PBEsol run on Ta4Ru2NiPdSn4 (I-4) finished: aggregate compressional wave velocity V_P = 4.861 km s⁻¹, transverse elastic wave velocity in the polycrystal = 2.525 km s⁻¹, elastic-constant Debye temperature T_D = 315.9 K
HSE06 run on ReGe5N6O3 (P1), distant dopant pair finished: theoretical width of the largest electronic gap close to E_F = 1.918 eV, theoretical HOMO-LUMO gap = 1.590 eV, total spin magnetic moment of the cell = 2 Bohr magnetons, highest spin moment of any atom = 0.457 Bohr magnetons, energy of the pair relative to the two isolated defects = -0.068 eV
r²SCAN run on alpha-BiSeO3Cl, Sb_Se center, 1 of 4 replaced finished: substitutional energy = -0.07 eV
r2SCAN+D3(BJ) run on ordered MoVS1.5Se2.5 (Pm) finished: D(E) averaged from about 0.4 eV below to about 0.4 eV above E_F = 0.491 states/eV per atom